r²SCAN run on scheelite strontium tungstate [I41/a, no. 88], under +4.5% shear between [001] and [100] finished: calculated band gap Eg = 4.84 eV
HSE run on ordered Mg0.2Cd0.8O [I4/m, no. 87], under uniaxial strain of +2% in the [100] direction finished: calculated band gap Eg = 1.20 eV
r²SCAN run on Pb4Fe3O8I [P4/mmm, no. 123], P = 3 GPa finished: calculated band gap Eg = 0.00 eV
HSE run on BaPbGa4O8 [Pm, no. 6] finished: calculated band gap Eg = 4.75 eV